compound, space group, functional, remark, result
wurtzite InSb, "P6₃mc, hexagonal", HSE06+SOC, -, "intrinsic Seebeck coefficient along the a axis at 300 K -179 μV K⁻¹; intrinsic Seebeck coefficient along the a axis at 600 K -121 μV K⁻¹; intrinsic Seebeck coefficient along the a axis at 900 K -113 μV K⁻¹; Sc (undoped, 300 K) -225 μV K⁻¹; Sc (undoped, 600 K) -148 μV K⁻¹; Sc (undoped, 900 K) -119 μV K⁻¹"
Sr2ZnPN, P21/m, HSE06+SOC, -, undoped Seebeck coefficient at 900 K 416 μV K⁻¹
As1 Ba1 N1 Sr2, "P4/mmm, tetragonal", r2SCAN+SOC, "The undoped crystal's own electrons and holes change the coefficient by 10 μV/K or more up to 10¹⁹ per cm³ at 300 K, up to 10²⁰ at 600 K and up to 10²⁰ at 900 K, and the second set's often at heavier doping and lower temperature too. Those values, of which some even have their sign reversed, hang on the gap, and on giving electrons and holes the same relaxation time. r2SCAN usually makes a gap too narrow. HSE06 gives these bands a gap of 0.50 eV", "intrinsic Seebeck coefficient along the a axis at 300 K -162 μV K⁻¹; intrinsic Seebeck coefficient along the a axis at 600 K -183 μV K⁻¹; intrinsic Seebeck coefficient along the a axis at 900 K -187 μV K⁻¹; Sc (undoped, 300 K) -32 μV K⁻¹; Sc (undoped, 600 K) 17 μV K⁻¹; Sc (undoped, 900 K) 50 μV K⁻¹"
Ag2 S1 Sn1 Te3 Zn1, "Cm, monoclinic", r2SCAN+SOC, "The undoped crystal's own electrons and holes change the coefficient by 10 μV/K or more up to 10¹⁹ per cm³ at 300 K, up to 10²⁰ at 600 K and up to 10²⁰ at 900 K, and the second set's often at heavier doping and lower temperature too. Those values, of which some even have their sign reversed, hang on the gap, and on giving electrons and holes the same relaxation time. r2SCAN usually makes a gap too narrow. HSE06 gives these bands a gap of 0.39 eV", undoped Seebeck coefficient at 300 K -35 μV K⁻¹; undoped Seebeck coefficient at 600 K -37 μV K⁻¹; undoped Seebeck coefficient at 900 K -32 μV K⁻¹
Bi1 Cl1 Te1, "P6₃mc, hexagonal", r2SCAN+SOC, "The undoped crystal's own electrons and holes change the coefficient by 10 μV/K or more up to 10¹⁸ per cm³ at 600 K and up to 10¹⁹ at 900 K, and the second set's often at heavier doping and lower temperature too. Those values, of which some even have their sign reversed, hang on the gap, and on giving electrons and holes the same relaxation time. r2SCAN usually makes a gap too narrow. HSE06 gives these bands a gap of 0.78 eV", undoped Seebeck coefficient at 300 K -391 μV K⁻¹; undoped Seebeck coefficient at 600 K -277 μV K⁻¹; undoped Seebeck coefficient at 900 K -223 μV K⁻¹
Se4 Sn2 Zr1, "Pbam, orthorhombic", r2SCAN+SOC, "The undoped crystal's own electrons and holes change the coefficient by 10 μV/K or more up to 10¹⁸ per cm³ at 600 K and up to 10¹⁹ at 900 K, and the second set's often at heavier doping and lower temperature too. Those values hang on the gap, and on giving electrons and holes the same relaxation time. r2SCAN usually makes a gap too narrow. HSE06 gives these bands a gap of 0.99 eV", "intrinsic Seebeck coefficient along the a axis at 600 K 623 μV K⁻¹; intrinsic Seebeck coefficient along the a axis at 900 K 461 μV K⁻¹; Seebeck tensor component Sbb at 600 K without doping 631 μV K⁻¹; Seebeck tensor component Sbb at 900 K without doping 470 μV K⁻¹; Sc (undoped, 600 K) -411 μV K⁻¹; Sc (undoped, 900 K) -283 μV K⁻¹"
ordered CdSnSb₁.₅As₀.₅, "C2, monoclinic", r2SCAN+SOC, "The undoped crystal's own electrons and holes change the coefficient by 10 μV/K or more up to 10¹⁹ per cm³ at 300 K, up to 10¹⁹ at 600 K and up to 10²⁰ at 900 K, and the second set's often at heavier doping and lower temperature too. Those values, of which some even have their sign reversed, hang on the gap, and on giving electrons and holes the same relaxation time. r2SCAN usually makes a gap too narrow. HSE06 gives these bands a gap of 0.04 eV", "undoped thermopower at 300 K with ∇T along the direction of best electrical conduction -67 μV K⁻¹; undoped thermopower at 600 K with ∇T along the direction of best electrical conduction -67 μV K⁻¹; undoped thermopower at 900 K with ∇T along the direction of best electrical conduction -79 μV K⁻¹; Seebeck coeff. (intrinsic, 2nd most conductive direction, 300 K) -69 μV K⁻¹; Seebeck coeff. (intrinsic, 2nd most conductive direction, 600 K) -78 μV K⁻¹; Seebeck coeff. (intrinsic, 2nd most conductive direction, 900 K) -99 μV K⁻¹"
Nb2 O3, "R3̄, rhombohedral", HSE06+SOC, "The electrons are so heavy that they may hop rather than move in bands, which the calculation assumes", undoped Seebeck coefficient at 300 K 551 μV K⁻¹; undoped Seebeck coefficient at 600 K 327 μV K⁻¹; undoped Seebeck coefficient at 900 K 228 μV K⁻¹
B2 C1 S1, "I4̄2d, tetragonal", r2SCAN+SOC, -, "intrinsic Seebeck coefficient along the a axis at 900 K -227 μV K⁻¹; Sc (undoped, 900 K) 929 μV K⁻¹"
Na1 Si1, "C2/c, monoclinic", HSE06+SOC, -, "undoped thermopower at 900 K with ∇T along the direction of best electrical conduction 257 μV K⁻¹; Seebeck coeff. (intrinsic, 2nd most conductive direction, 900 K) -982 μV K⁻¹; thermopower S at 900 K (undoped, direction of third-highest electrical conductivity) -752 μV K⁻¹"
Au3 La3 Sb4, "I4̄3d, cubic", HSE06+SOC, -, undoped Seebeck coefficient at 600 K -378 μV K⁻¹; undoped Seebeck coefficient at 900 K -298 μV K⁻¹
YAgSe2, P-421m, r2SCAN+SOC, -, undoped Seebeck coefficient at 900 K -121 μV K⁻¹
alpha-MoSi2, I4/mmm, HSE06+SOC, -, "intrinsic Seebeck coefficient along the a axis at 300 K 12 μV K⁻¹; intrinsic Seebeck coefficient along the a axis at 600 K 23 μV K⁻¹; intrinsic Seebeck coefficient along the a axis at 900 K 34 μV K⁻¹; Sc (undoped, 300 K) -12 μV K⁻¹; Sc (undoped, 600 K) -24 μV K⁻¹; Sc (undoped, 900 K) -36 μV K⁻¹"
Ca2 P3 Zn2, "C2/m, monoclinic", HSE06+SOC, -, undoped Seebeck coefficient at 600 K 15 μV K⁻¹; undoped Seebeck coefficient at 900 K 8 μV K⁻¹
Ag9 B1 S6, "P1, triclinic", HSE06+SOC, -, undoped Seebeck coefficient at 900 K -548 μV K⁻¹
Rb2PdI2Br4, I4/mmm, r2SCAN+SOC, "The undoped crystal's own electrons and holes change the coefficient by 10 μV/K or more up to 10¹⁸ per cm³ at 300 K, up to 10¹⁹ at 600 K and up to 10²⁰ at 900 K, and the second set's often at heavier doping and lower temperature too. Those values, of which some even have their sign reversed, hang on the gap, and on giving electrons and holes the same relaxation time. r2SCAN usually makes a gap too narrow. HSE06 gives these bands a gap of 0.85 eV", undoped Seebeck coefficient at 300 K -459 μV K⁻¹; undoped Seebeck coefficient at 600 K -297 μV K⁻¹; undoped Seebeck coefficient at 900 K -246 μV K⁻¹
SrCuSbOSe2, P21/m, r2SCAN+SOC, "The undoped crystal's own electrons and holes change the coefficient by 10 μV/K or more up to 10¹⁸ per cm³ at 900 K, and the second set's often at heavier doping and lower temperature too. Those values hang on the gap, and on giving electrons and holes the same relaxation time. r2SCAN usually makes a gap too narrow. HSE06 gives these bands a gap of 1.78 eV", undoped Seebeck coefficient at 600 K -798 μV K⁻¹; undoped Seebeck coefficient at 900 K -531 μV K⁻¹
Cd1 Ge1 Sr1, "Pnma, orthorhombic", HSE06+SOC, -, intrinsic Seebeck coefficient along the a axis at 300 K 13 μV K⁻¹; intrinsic Seebeck coefficient along the a axis at 600 K 16 μV K⁻¹; intrinsic Seebeck coefficient along the a axis at 900 K 24 μV K⁻¹; Seebeck tensor component Sbb at 300 K without doping -45 μV K⁻¹; Seebeck tensor component Sbb at 600 K without doping -61 μV K⁻¹; Seebeck tensor component Sbb at 900 K without doping -62 μV K⁻¹
Mo3 S2 Se2 Te2, "P3m1, trigonal", HSE06+SOC, -, intrinsic Seebeck coefficient along the a axis at 300 K 22 μV K⁻¹; intrinsic Seebeck coefficient along the a axis at 600 K 15 μV K⁻¹; intrinsic Seebeck coefficient along the a axis at 900 K 5 μV K⁻¹
wurtzite-stannite Cu₂HgGeS₄, "Pmn2₁, orthorhombic", r2SCAN+SOC, "The undoped crystal's own electrons and holes change the coefficient by 10 μV/K or more up to 10¹⁹ per cm³ at 600 K and up to 10²⁰ at 900 K, and the second set's often at heavier doping and lower temperature too. Those values, of which some even have their sign reversed, hang on the gap, and on giving electrons and holes the same relaxation time. r2SCAN usually makes a gap too narrow. HSE06 gives these bands a gap of 1.18 eV", intrinsic Seebeck coefficient along the a axis at 300 K -407 μV K⁻¹; intrinsic Seebeck coefficient along the a axis at 600 K -212 μV K⁻¹; intrinsic Seebeck coefficient along the a axis at 900 K -147 μV K⁻¹; Seebeck tensor component Sbb at 300 K without doping -517 μV K⁻¹; Seebeck tensor component Sbb at 600 K without doping -257 μV K⁻¹; Seebeck tensor component Sbb at 900 K without doping -180 μV K⁻¹
Ba6 Bi1 P3, "P2₁/m, monoclinic", HSE06+SOC, -, "undoped thermopower at 600 K with ∇T along the direction of best electrical conduction 283 μV K⁻¹; undoped thermopower at 900 K with ∇T along the direction of best electrical conduction 275 μV K⁻¹; Seebeck coeff. (intrinsic, 2nd most conductive direction, 600 K) -682 μV K⁻¹; Seebeck coeff. (intrinsic, 2nd most conductive direction, 900 K) -527 μV K⁻¹; thermopower S at 600 K (undoped, direction of third-highest electrical conductivity) -642 μV K⁻¹; thermopower S at 900 K (undoped, direction of third-highest electrical conductivity) -492 μV K⁻¹"
Bi3 S6 Sc1, "R3̄, rhombohedral", HSE06+SOC, -, "intrinsic Seebeck coefficient along the a axis at 900 K 11 μV K⁻¹; Sc (undoped, 900 K) 268 μV K⁻¹"
Pd1 S3 Sn1, "C2/m, monoclinic", r2SCAN+SOC, "The undoped crystal's own electrons and holes change the coefficient by 10 μV/K or more up to 10¹⁸ per cm³ at 900 K, and the second set's often at heavier doping and lower temperature too. Those values hang on the gap, and on giving electrons and holes the same relaxation time. r2SCAN usually makes a gap too narrow. HSE06 gives these bands a gap of 1.97 eV", undoped Seebeck coefficient at 600 K -512 μV K⁻¹; undoped Seebeck coefficient at 900 K -387 μV K⁻¹
Rb2TeSe4, C2/m, r2SCAN+SOC, "The undoped crystal's own electrons and holes change the coefficient by 10 μV/K or more up to 10¹⁸ per cm³ at 900 K, and the second set's often at heavier doping and lower temperature too. Those values hang on the gap, and on giving electrons and holes the same relaxation time. r2SCAN usually makes a gap too narrow. HSE06 gives these bands a gap of 1.62 eV", undoped Seebeck coefficient at 600 K -305 μV K⁻¹; undoped Seebeck coefficient at 900 K -294 μV K⁻¹